At the r²SCAN+rVV10 level, TiY2BaO6 (Pnma) shows a net magnetization of 0.00 μB/atom. At the r2SCAN meta-GGA level, Al2VLa (P63/mmc) shows an E_f of -0.36 eV atom⁻¹.